Calculated properties

rearranged amorphous SiO2 with F, one impact of a neutral 25 eV F atom, target at 0 K, bombarded at normal incidence, line of incidence 0.56 Å from F (1.4 Å below the surface) and 0.92 Å from Si (2.3 Å below), depth zero at the highest host atom, negative on the vacuum side by r²SCAN molecular dynamics (remark: one trajectory, not a mean; a learned potential made the glass) => kinetic energy of the projectile at t = 41.7 fs 1.88 eV, kinetic energy of the projectile at t = 100.2 fs 0.49 eV, kinetic energy of the projectile at t = 143.5 fs 1.03 eV, kinetic energy of the projectile at t = 160.8 fs 1.49 eV, kinetic energy of the projectile at t = 220.7 fs 0.29 eV